MgHgSe2 (#160) by DFT (PBEsol) → calculated E_gap (HOMO-LUMO) 0.147 eV
NbMnB2 (#38), (010)-oriented surface, 6.4 Å thick film by DFT (PBE) → electronic DOS in a window of about ±0.2 eV centered on the Fermi energy 0.634 states/eV per atom, spin polarization near EF -20.88 %, largest on-site spin moment 3.081 μ_B
copper monotelluride, Te-site As (As_Te) in a sheet, 1/16 substitution by DFT (r2SCAN) (remark: doubtful) → E_vac − EF 4.71 eV
Ga2PSb (#160), P-site S (S_P) (site 1 of 2), dopant: S, 25% by vdW-DF (remark: doubtful) → total magnetization of the cell 0.100 μ_B, largest on-site spin moment 0.048 μ_B